Computed values

Q: What does r2SCAN ΔSCF on r2SCAN+rVV10 geometries give for an F atom (bonded to N; one of 3 alike) of intact adsorbed NF3 on bare, unpassivated (101) surface of the anatase polymorph of TiO2 (coverage 0.86 per nm²) (remark: not checked against measurements; at best metastable, as a reacted form is lower)?
A: The initial-state contribution to the F 1s core-level shift relative to F bonded to N in gas-phase NF3 is 0.72 eV.

Task: estimate the r2SCAN ΔSCF on r2SCAN+rVV10 geometries result for an F atom (in ClF2; bonded to Cl) of reacted ClF3 (split into ClF2 (on In and O) and F (on Zn)) on bare amorphous InGaZnO4 (coverage 0.86 per nm²) (remark: not checked against measurements; one small patch, and a learned potential made the glass; other products may be lower).
Answer: initial-state contribution to the F 1s XPS shift relative to F bonded to Cl in the isolated ClF3 molecule, averaged over 3 such atoms 0.92 eV

Task: estimate the r2SCAN ΔSCF on r2SCAN+rVV10 geometries result for an F atom (bonded to C; one of 7 alike) of intact adsorbed octafluorocyclobutane on clean (001)-oriented C54 TiSi2 surface (coverage 0.64 per nm²) (remark: not checked against measurements; the thin slab distorts; the surface is metastable, as it has a lower form; at best metastable, as a reacted form is lower).
Answer: F 1s BE shift, initial-state part (adsorbate-free surface WF added, reference: F bonded to C in gas-phase C4F8) 0.28 eV

Task: estimate the r2SCAN ΔSCF on r2SCAN+rVV10 geometries result for an F atom (in F3S, which has no bond to the surface; bonded to S; one of 3 alike) of reacted SF6 (split into F3S (with no bond to the surface) and 3 × F (on Cu)) on clean Cu(100) surface (coverage 0.99 per nm²) (remark: not checked against measurements; other products may be lower).
Answer: F 1s BE shift, initial-state part (adsorbate-free surface WF added, reference: F bonded to S in gas-phase SF6) 0.36 eV